crystal & symmetry & theory & remark & energy relative to the composition-weighted average of Li$_3$Bi and Li$_3$Sb in their P63/mmc forms [meV per atom] \\
\hline
Li6BiSb & C2/m & PBEsol+D3(BJ) & doubtful: it includes the strain energy of another functional's geometry & 0.823 \\